Simulation summary

| compound | system | functional | remark | Fermi contact term for ⁶⁹Ga [MHz] | Ga-69 dipolar hyperfine constant A_dip (A∥ = A_iso + 2A_dip) [MHz] |
|---|---|---|---|---|---|
| hexagonal gallium(III) nitride | Sc substituting for Ga adjacent to the N vacancy, charge +2, spin 1/2, about Cs symmetry, nucleus: Ga with 4 N at 1.92 to 1.98 Å, 6.35 Å from the atom with the most spin, mean of 2 alike | HSE06 hybrid DFT | rough, as it's sensitive to the k-mesh; the isotropic part lacks core polarization | 19.6 | 1.40 |